First-principles data

* triclinic InGa3TeSe3 (P1, no. 1), Zn_Ga center (next to 1 Ga, 2 Se and 1 Te), 1 out of 12: r2SCAN+D3(BJ) a 3.875 Å, lattice parameter b 6.783 Å, cell length c 8.539 Å, average of the 4 shortest interatomic distances from the doping site 2.508 Å, atomic volume change ΔΩ/Ω0 -1.342 %
* monoclinic Sc4CuTe (P2_1/m, no. 11): r2SCAN DOS near EF (about ±0.4 eV) 0.954 states/eV per atom
* monoclinic HgTl2SnI4(010) surface (C2/m, no. 12), 11.6 Å slab: HSE06 mean nearest-neighbour distance 3.238 Å, slab thickness d between the centres of the outermost atoms 9.508 Å, shortest nearest-neighbor distance 2.959 Å
* CuCo2As2O8 (P-1), (001) surface, 18.7 Å film: r2SCAN+rVV10 ionization energy 6.44 eV
* Cr2Ru (Fd-3m), neutral He interstitial, 24-atom cell, Ru-rich: HSE06 (remark: doubtful: it includes the strain energy of another functional's geometry) ΔEf 4.95 eV
* Sn4S3Se3Te2 (Pm), P substituting for S (site 3 of 3), 1 in 6: SevenNet-l3i5 (machine-learned potential) (remark: doubtful: it includes the strain energy of another functional's geometry) substitution energy E_sub 1.03 eV
* La2Ni2GeAs (P-6m2), neutral Ge interstitial, 24-atom cell, from the pure elements: LDA (remark: doubtful: it includes the strain energy of another functional's geometry) ΔEf -0.18 eV
* ScPt2In (P4/mmm): PBEsol ΔHf -0.89 eV atom⁻¹